Calculated properties

trigonal Mg3Be3SeTe5 (space group P3m1, no. 156) / r2SCAN / theoretical minimum direct band gap 2.661 eV
monoclinic Cd8Mg2S6TeSe3 (space group Pm, no. 6), at 6 gigapascals / HSEsol / theoretical minimum direct band gap 1.784 eV
rhombohedral AlInS3 (space group R3c, no. 161), under biaxial strain of +1% in the (0001) plane / GW (G0W0@PBE) / theoretical minimum direct band gap 2.589 eV
monoclinic W2S3Se (space group Cm, no. 8), under biaxial strain of -1.2% in the (100) plane / r2SCAN+rVV10 / theoretical minimum direct band gap 1.665 eV
orthorhombic SnCsI3 (space group Cmcm, no. 63) / evGW@r2SCAN / theoretical minimum direct band gap 3.251 eV
rhombohedral Sn2TiS3Se3 (space group R3, no. 146) / PBEsol0 / theoretical minimum direct band gap 1.907 eV
triclinic C31H16Br2N9 (space group P-1, no. 2), at 3 gigapascals / B1WC / theoretical minimum direct band gap 0.471 eV
monoclinic Al2Se5 (space group C2/m, no. 12), at 3 gigapascals / rVV10 / theoretical minimum direct band gap 1.435 eV
cubic RhThAs (space group F-43m, no. 216), keeping the ThRhSb lattice / HSE06 / theoretical minimum direct band gap 0.759 eV / hole effective mass mh* harmonically averaged over directions 0.197 m₀
HfZrTiSe6 (space group P312), +0.5% biaxial strain in the (0001) plane / r2SCAN+D3(BJ) / theoretical minimum direct band gap 0.871 eV
monoclinic Ga4InSb5 (space group Cm, no. 8) / revPBE0 / theoretical minimum direct band gap 1.050 eV
PtS (space group P42/m), -2% biaxial strain in the (100) plane / CAM-B3LYP / theoretical minimum direct band gap 4.192 eV [experimental value: unstrained PtS (tetragonal, B17, P42/mmc): optical gap 0.8 eV (polycrystal)]